Simulation summary

Within r2SCAN+rVV10 and r2SCAN, monoclinic BiGaTe (Cm) is found to have an elastic constant C44 of 19.3 GPa, an elastic constant C55 of 12.0 GPa, an elastic constant C66 of 7.6 GPa, an elastic constant C15 of 0.7 GPa, an elastic constant C25 of -3.2 GPa and an elastic constant C35 of -9.3 GPa.

Within r2SCAN, β-GaO(OH) is found to have an elastic constant C44 of 130 GPa, an elastic constant C55 of 88.5 GPa and an elastic constant C66 of 83.1 GPa.

monoclinic MgP3O9 (Cc) was studied in r2SCAN and HSE06, where its elastic constant C44 equals 40.5 GPa, its elastic constant C55 equals 31.5 GPa, its elastic constant C66 equals 43.6 GPa, its elastic constant C15 equals -14.3 GPa, its elastic constant C25 equals -1.8 GPa and its elastic constant C35 equals -11.8 GPa.

Within r2SCAN, hexagonal SrAl2O4 (P63) is found to have an elastic constant C11 of 164 GPa, an elastic constant C12 of 78.6 GPa, an elastic constant C13 of 46.8 GPa, an elastic constant C33 of 134 GPa and an elastic constant C44 of 46.8 GPa.